Computed values

According to rev-vdW-DF2, the reaction Ru(CH3)Cp(CO)2* → Ru(CH2)Cp(CO)2* + H* on Ru(0001) precovered with 6.3 CH3 per nm² (1.59 nm² cell) (remark: this method missed its lab check on clean surfaces' barriers; the layer rearranges into a higher form than its reference, and a lower one may exist; the barrier may be too high, as the path starts above the reactants' lowest state; the search may have missed a lower arrangement of the layer) has an activation barrier from the adsorbed reactant of 0.64 eV.
According to RPBE//rev-vdW-DF2, SiH3CH3* → CH3* + SiH3* on tetragonal MoSi2(112) (Si-terminated) with 2.4 (CH3)3CN/nm² preadsorbed (simulation cell of 1.65 nm² in the surface plane) (remark: a structure isn't fully relaxed; the barrier may be too low, as DFT didn't follow the whole path; the reactant is unbound in this method, so this means little) has an activation barrier from the adsorbed reactant of 2.17 eV.
At the optB88-vdW//rev-vdW-DF2 level, the reaction Sc(acac)3* → Sc(acac)2* + acac* on Al/Sc-terminated Al3Sc(111) precovered with 3.4 C2H5 per nm² (2.03 nm² cell, acac: acetylacetonate) (remark: the same calculation in rev-vdW-DF2 missed its lab check on clean surfaces' barriers; the layer rearranges into a higher form than its reference, and a lower one may exist; DFT didn't follow the whole path) shows an activation barrier from the adsorbed reactant of 0.83 eV.
At the RPBE//rev-vdW-DF2 level, CH3C(CH)O* → CH3CCH* + O* on the Al-terminated NiAl(100) surface (remark: the surface itself rearranges) shows an activation barrier from the adsorbed reactant of 0.75 eV.
At the optB88-vdW//rev-vdW-DF2 level, Ir–acac bond scission in Ir(acac)(CO)2* yielding Ir(CO)2* + acac* on Ir(111) precovered by 15.5 Zn per nm² (1.61 nm² cell, acac: acetylacetonate) (remark: the same calculation in rev-vdW-DF2 missed its lab check on clean surfaces' barriers; DFT didn't follow the whole path) shows an activation barrier from the adsorbed reactant of 0.81 eV and an energy of the transition state relative to the gas-phase reactant of -0.28 eV.
At the rev-vdW-DF2 level, HCOOH* → COOH* + H* on Mo(110) precovered with 7.1 CO/nm² (simulation cell of 1.12 nm² in the surface plane) (remark: this method missed its lab check on clean surfaces' barriers; the barrier may be too high, as the path starts above the reactants' lowest state) shows an activation barrier from the adsorbed reactant of 0.42 eV, a reverse activation barrier from the separately adsorbed products of 0.85 eV and an energy of the transition state less that on the clean surface, both relative to the gas of 0.27 eV.
According to optB88-vdW//rev-vdW-DF2, the AlH2* → AlH* + H* step on Al-terminated D0₂₃-ZrAl3(110) (remark: the same calculation in rev-vdW-DF2 missed its lab check) has an activation barrier from the adsorbed reactant of 0.27 eV.
At the RPBE//rev-vdW-DF2 level, the reaction CHCC* → CH* + C2* on Al/Cu-terminated θ-CuAl2(101) (remark: the surface itself rearranges) shows an activation barrier from the adsorbed reactant of 1.56 eV.
According to r²SCAN+rVV10//rev-vdW-DF2, the surface step SiH3N(CH3)2* → N(CH3)2* + SiH3* on Si-terminated C54-TiSi2(111) with a preadsorbed Br coverage of 8.8 nm⁻² (simulation cell of 1.36 nm² in the surface plane) (remark: the same calculation in rev-vdW-DF2 missed its lab check on clean surfaces' barriers; the surface itself rearranges; an adsorbed state may be short-lived; it may split as it lands; the layer has a lower arrangement that the search missed; the layer rearranges into a higher form than its reference, and a lower one may exist; the search may have missed a lower arrangement of the layer; may include a further rebuilding of the surface; the layer is metastable; only an estimate, as no saddle converged) has an activation barrier from the adsorbed reactant of 2.13 eV.
According to rev-vdW-DF2, the reaction CH4* → CH3* + H* on Al/Ir-terminated IrAl(110) precovered with 7.8 CH3 per nm² (simulation cell of 1.02 nm² in the surface plane) (remark: this method missed its lab check on clean surfaces' barriers; the barrier may be too high, as the path starts above the reactants' lowest state) has an activation barrier from the adsorbed reactant of 1.88 eV, a reverse activation barrier from the separately adsorbed products of 0.65 eV, an energy of the transition state relative to the gas-phase reactant of 1.77 eV and an energy of the transition state less that on the clean surface, both relative to the gas of 1.24 eV.
At the r²SCAN+rVV10//rev-vdW-DF2 level, the bond scission of adsorbed CH2CHCH that gives CHCHCH* and H* on rhodium (100) (remark: the same calculation in rev-vdW-DF2 missed its lab check) shows an activation barrier from the adsorbed reactant of 0.26 eV.
At the optB88-vdW//rev-vdW-DF2 level, the reaction Ru(C6H6)(chd)* → Ru(chd)* + C6H6* on Al-terminated RuAl(100) precovered with 1.2 chd per nm² (1.61 nm² cell, chd: 1,3-cyclohexadiene) (remark: the same calculation in rev-vdW-DF2 missed its lab check on clean surfaces' barriers; DFT didn't follow the whole path) shows an activation barrier from the adsorbed reactant of 1.23 eV and an energy of the transition state relative to the gas-phase reactant of 0.28 eV.
At the optB88-vdW//rev-vdW-DF2 level, the reaction Hf(N(CH3)2)CpN* → Hf(N(CH3)2)(Cp)* + N* on Hf/N-terminated HfN(100) (remark: the same calculation in rev-vdW-DF2 missed its lab check) shows an activation barrier from the adsorbed reactant of 2.62 eV.
At the RPBE//rev-vdW-DF2 level, the reaction Pt(CH3)2(cod)* → Pt(CH2)(CH3)(cod)* + H* on Pt(111) (cod: 1,5-cyclooctadiene) (remark: it probably has a faster way to split; the reactant is unbound in this method, so this means little) shows an activation barrier from the adsorbed reactant of 0.89 eV.
According to r²SCAN+rVV10//rev-vdW-DF2, the reaction Ni(tmeda)Cl* → NiCl* + tmeda* on Ni/Si-terminated NiSi(010) (axes b < a < c) (tmeda: tetramethylethylenediamine) (remark: the same calculation in rev-vdW-DF2 missed its lab check; the saddle has no imaginary mode on a rigid slab; the surface itself rearranges) has an activation barrier from the adsorbed reactant of 0.35 eV.
According to rev-vdW-DF2, the reaction Ni(tmeda)* → Ni* + tmeda* on Si-terminated NiSi2(111) precovered with 15.6 Ni per nm² (1.15 nm² cell, tmeda: tetramethylethylenediamine) (remark: this method missed its lab check on clean surfaces' barriers; the barrier may be too high, as the path starts above the reactants' lowest state; the saddle has no imaginary mode on a rigid slab; the program warned about an electronic state) has an activation barrier from the adsorbed reactant of 0.63 eV, a reverse activation barrier from the separately adsorbed products of 0.69 eV and an energy of the transition state less that on the clean surface, both relative to the gas of 0.52 eV.
At the r²SCAN+rVV10//rev-vdW-DF2 level, the dissociation of adsorbed SiH3CH3 into adsorbed CH3 and SiH3 on mixed Co/Si-terminated CoSi(100) precovered with 20.5 cobalt atoms per nm² (simulation cell of 1.17 nm² in the surface plane) (remark: the same calculation in rev-vdW-DF2 missed its lab check on clean surfaces' barriers; the energy of spin polarization is rev-vdW-DF2's; a pose with a barely broken bond is lower; an adsorbed state may be short-lived; it may split as it lands; the path may rise further; only an estimate, as no saddle converged; the slab's lower magnetic state isn't used; further bonds break past the saddle) shows an activation barrier from the adsorbed reactant of 0.20 eV.
According to optB88-vdW//rev-vdW-DF2, the reaction Rh(CH2CHCH2)(CO)2* → Rh(CH2CHCH2)(CO)* + CO* on Si-terminated MnP-type RhSi(011) (axes b < a < c) precovered with 7.6 CH3 per nm² (simulation cell of 1.58 nm² in the surface plane) (remark: the same calculation in rev-vdW-DF2 missed its lab check on clean surfaces' barriers; the layer rearranges into a higher form than its reference, and a lower one may exist; the barrier may be far too high, as the path may not begin at the reactant's lowest pose; the search may have missed a lower arrangement of the layer) has an activation barrier from the adsorbed reactant of 0.74 eV.
At the r²SCAN+rVV10//rev-vdW-DF2 level, the reaction MoOCl4* → MoCl4* + O* on Si-terminated Mo3Si(110) precovered with 3.0 N(CH3)2 per nm² (simulation cell of 1.35 nm² in the surface plane) (remark: the same calculation in rev-vdW-DF2 missed its lab check on clean surfaces' barriers; the barrier may be too high, as the path starts above the reactants' lowest state; the saddle has no imaginary mode on a rigid slab; the layer rearranges into a higher form than its reference, and a lower one may exist) shows an activation barrier from the adsorbed reactant of 0.38 eV, an energy of the transition state relative to the gas-phase reactant of -3.07 eV and an energy of the transition state less that on the clean surface, both relative to the gas of 0.15 eV.
At the r²SCAN+rVV10//rev-vdW-DF2 level, the reaction SiH2I2* → SiHI2* + H* on Si-terminated TaSi2(10-12) precovered with 6.5 I per nm² (1.53 nm² cell) (remark: the same calculation in rev-vdW-DF2 missed its lab check on clean surfaces' barriers; the surface itself rearranges; an adsorbed state may be short-lived; it may split as it lands; the barrier may be far too high, as the path may not begin at the reactant's lowest pose; the search may have missed a lower arrangement of the layer; a lower path, on which other bonds change too, may exist) shows an activation barrier from the adsorbed reactant of 2.50 eV.
At the optB88-vdW//rev-vdW-DF2 level, the bond scission of adsorbed CH3N(C)CHCH(O)N(CH2)CH3 that gives CH3N(C)CHCH(O)N(CH)CH3* and H* on cobalt (0001) (remark: the same calculation in rev-vdW-DF2 missed its lab check) shows an activation barrier from the adsorbed reactant of 0.76 eV.
At the optB88-vdW//rev-vdW-DF2 level, the reaction Si3H8* → SiH3SiHSiH3* + H* on Si-terminated NbSi2(10-12) precovered with 7.8 CH3 per nm² (simulation cell of 1.53 nm² in the surface plane) (remark: the same calculation in rev-vdW-DF2 missed its lab check on clean surfaces' barriers; the surface itself rearranges; it may split as it lands; the barrier may be too high, as the path starts above the reactants' lowest state; the layer rearranges into a higher form than its reference, and a lower one may exist; may include a further rebuilding of the surface) shows an activation barrier from the adsorbed reactant of 1.52 eV.
At the rev-vdW-DF2 level, the bond scission of adsorbed CNC(CH3)NC that gives CNC(CH2)NC* and H* on nickel (111) (remark: this method missed its lab check) shows an activation barrier from the adsorbed reactant of 1.73 eV.
According to r²SCAN+rVV10//rev-vdW-DF2, the reaction Al(C2H5)2(Cp)* → Al(C2H5)2* + (Cp)* on Al/Rh-terminated RhAl(110) (remark: the same calculation in rev-vdW-DF2 missed its lab check; an adsorbate's ring lies on the surface, and has nearly left its metal) has an activation barrier from the adsorbed reactant of 0.74 eV.
According to RPBE//rev-vdW-DF2, the reaction Mo((CH3)3CN)2(NH2)* → Mo((CH3)3CN)(NH2)* + (CH3)3CN* on Mo/N-terminated β-Mo2N(001) (remark: the program warned about an electronic state; only an estimate, as no saddle converged) has an activation barrier from the adsorbed reactant of 0.82 eV.
According to optB88-vdW//rev-vdW-DF2, the reaction Ti(N(CH3)2)2Cl2* → Ti(N(CH3)2)Cl2* + N(CH3)2* on Al-terminated γ-TiAl(110) precovered with 5.8 C2H5 per nm² (simulation cell of 1.37 nm² in the surface plane) (remark: the same calculation in rev-vdW-DF2 missed its lab check on clean surfaces' barriers; the surface itself rearranges; the layer rearranges into a higher form than its reference, and a lower one may exist; may include a further rebuilding of the surface; only an estimate, as no saddle converged) has an activation barrier from the adsorbed reactant of 3.24 eV and an energy of the transition state relative to the gas-phase reactant of 2.43 eV.
According to r²SCAN+rVV10//rev-vdW-DF2, H elimination from adsorbed SiH4 to adsorbed SiH3 on Si-terminated PtSi(011) (lattice axes b < a < c) carrying 10.1 F/nm² (simulation cell of 1.58 nm² in the surface plane) (remark: the same calculation in rev-vdW-DF2 missed its lab check on clean surfaces' barriers; the surface itself rearranges; the layer rearranges into a lower form than its reference; an adsorbed state may be short-lived; it may split as it lands; the layer has a lower arrangement that the search missed; counts from the reactant's rearranged layer; the top may be too high, as its layer is in a higher form than the reactant's; may include a further rebuilding of the surface; the barrier may be too low, as DFT didn't follow the whole path) has an activation barrier from the adsorbed reactant of 0.82 eV.
At the optB88-vdW//rev-vdW-DF2 level, the reaction Al(iPr-amd)Cl2* → Al(iPr-amd)Cl* + Cl* on Al/Cu-terminated η2-CuAl(001) (axes b < c < a) (iPr-amd: N,N'-diisopropylacetamidinate) (remark: the same calculation in rev-vdW-DF2 missed its lab check) shows an activation barrier from the adsorbed reactant of 0.00 eV and an energy of the transition state relative to the gas-phase reactant of -1.84 eV.